Calculated properties

formula, space group, case, functional, result, observed
willemite-II Si3N4, #220, -, RPBE, calculated maximum bandgap in the neighbourhood of the Fermi energy 4.183 eV; calculated occupied-unoccupied gap 4.183 eV, Si3N4 (amorphous): band gap 5.0 eV (approximate value)
trigonal Cd3 S2 Se2 Zn1, #156, "neutral selenium monovacancy (VSe) (next to 4 Cd), 32-atom host supercell", HSE06@PBE, calculated maximum bandgap in the neighbourhood of the Fermi energy 1.738 eV; calculated occupied-unoccupied gap 1.738 eV, -
nisbite (NiSb2), -, "lead at the antimony position (PbSb), 1 of 16 replaced", revPBE, DOS within ~0.4 eV of EF 0.442 states/eV per atom, -
rhombohedral Sc2Al3In3O12 (scandium aluminum indium oxide), #146, -, DFT (PBE), harmonic mean of the directional hole effective masses 3.322 m_0, -